* hexagonal La<sub>2</sub>O<sub>3</sub> (P-3m1), Si<sub>La</sub>-V<sub>O</sub> pair, charge +3, at a 4-fold site of O, 6-fold site of O and a 4-fold site of O, C1 symmetry, atom: the defect's Si, with 4 O as neighbours: r2SCAN meta-GGA on-site force constant along the stiffest axis (all other atoms fixed) 41.8 eV/Å², self-force constant along the middle principal axis with the rest of the lattice frozen 39.2 eV/Å², smallest eigenvalue of the on-site force-constant matrix with all other atoms held fixed 33.7 eV/Å²
* theta-Al<sub>2</sub>O<sub>3</sub>, Si<sub>Al</sub>-V<sub>Al</sub> pair, charge -2, C2h symmetry, atom: the defect's Si, with 6 O as neighbours: r2SCAN meta-GGA on-site force constant along the stiffest axis (all other atoms fixed) 42.9 eV/Å², self-force constant along the middle principal axis with the rest of the lattice frozen 24.6 eV/Å², smallest eigenvalue of the on-site force-constant matrix with all other atoms held fixed 18.4 eV/Å²
* 2H-AlN, Be<sub>Al</sub>-S<sub>N</sub> pair, charge +1, Cs symmetry, atom: the defect's Be, with 2 N and 1 S as neighbours: r2SCAN meta-GGA on-site force constant along the stiffest axis (all other atoms fixed) 21.4 eV/Å², self-force constant along the middle principal axis with the rest of the lattice frozen 13.5 eV/Å², smallest eigenvalue of the on-site force-constant matrix with all other atoms held fixed 4.84 eV/Å²
* diamond-cubic Ge, P<sub>Ge</sub>-S<sub>Ge</sub> pair, at the measured lattice, charge +1, C3v symmetry, atom: the defect's P, with 3 Ge as neighbours: r2SCAN meta-GGA on-site force constant along the stiffest axis (all other atoms fixed) 11.4 eV/Å², self-force constant along the middle principal axis with the rest of the lattice frozen 11.4 eV/Å², smallest eigenvalue of the on-site force-constant matrix with all other atoms held fixed 6.50 eV/Å²